DFT results

Fe2OF3 (Amm2); PBE (remark: doubtful); net magnetization 1.1 μB per atom
cesium gadolinium zinc telluride CsGdZnTe3 (P21/m); PBE+U; net magnetization 0.0 μB per atom
manganese tungsten antimonide MnWSb2 (P-3m1), under 6 GPa pressure; PBEsol; net magnetization 0.5 μB per atom
intermetallic GdAuAgIn4 (Pnma); PBE+U; net magnetization 1.0 μB per atom
molybdenum vanadium telluride MoVTe4 (P-6m2), (0001) biaxial strain, ε_∥ = +1.5%, ε_⊥ = 0; rev-vdW-DF2; net magnetization 0.1 μB per atom
tin rhenium selenide SnReSe4 (P2/m), under 1 GPa pressure; r2SCAN+rVV10; net magnetization 0.1 μB per atom
Th2Zn17-type Th2Co17, ε_[11-20] = +3%, uniaxial; PBEsol; net magnetization 1.2 μB per atom; vs experiment: unstrained Th2Co17 (Th2Zn17 type, R-3m): saturation moment per atom 1.27 μB (0 K)
ThCr2Si2-type BaCo2As2 (I4/mmm); r2SCAN; net magnetization 0.2 μB per atom
intermetallic Eu3La3Al22 (Cm); PBE+U; net magnetization 0.8 μB per atom
Zr3V2HgPb3 (P63/mcm); PBE; net magnetization 0.0 μB per atom
iron nickel boride FeNiB2 (Amm2), ε_[010] = -2%, uniaxial; PBEsol; net magnetization 0.2 μB per atom
CoPt3Cu2 (P3m1), -4.5% biaxial strain in the (11-20) plane, other dimensions held; PBEsol; net magnetization 0.4 μB per atom
lanthanum yttrium manganese silicide LaY3Mn4Si4 (P4mm); PBE; net magnetization 0.0 μB per atom
KMoIn2F6 (Fm-3m); HSE06@PBE; net magnetization 0.3 μB per atom
tungsten chromium oxide WCrO4 (P-421m); PBEsol; net magnetization 0.0 μB per atom
TiCo6Ge3Si3 (P3m1); r2SCAN; net magnetization 0.3 μB per atom